compound	case	theory	result
lithium and hafnium co-doped GaN, rocksalt phase, at 12.5% and 25% of the cation sites, respectively	fully relaxed, single Ga$_{30}$Hf$_{12}$Li$_{6}$N$_{48}$ SQS	r2SCAN+rVV10	mean net Bader charge of Ga 1.68 e; mean net Bader charge of Li 0.89 e; mean net Bader charge of Hf 2.44 e; mean net Bader charge of N -1.77 e
GaN:Sr,Ti (25 and 25 cat%, respectively), layered hexagonal structure with the layers fixed flat	fully relaxed, single Ga$_{24}$Sr$_{12}$Ti$_{12}$N$_{48}$ SQS	r2SCAN+rVV10	mean net Bader charge of Ga 1.60 e; mean net Bader charge of Sr 1.44 e; mean net Bader charge of Ti 2.01 e; mean net Bader charge of N -1.66 e